Calculated properties

When CuSiSbS [R3m] is calculated with WC, the theoretical bandgap is 0.21 eV.

We ran optB88-vdW on Al4CuIr2 [R-3m] (+1.5% biaxial strain in (0001), no Poisson relaxation) and found that its theoretical bandgap is 0.00 eV.

We ran HSE06+D3(BJ) on TiSSe [Cm] and found that its theoretical bandgap is 0.61 eV.

When AlPt2Ti [P4/mmm] is calculated with rMS-RPBEl, the theoretical bandgap is 0.00 eV.

When Sn3Pb3C4Ge2 [Pmm2] is calculated with WC, the theoretical bandgap is 0.00 eV.

We ran M08-SO on CdCa2O3 [Immm] and found that its theoretical bandgap is 5.99 eV.

We ran r2SCAN on PtCePO [P4/nmm] (at 8 gigapascals) and found that its theoretical bandgap is 0.00 eV.

When FeCuC5N6O [I4mm] is calculated with DD-RSH-CAM, the theoretical bandgap is 6.38 eV.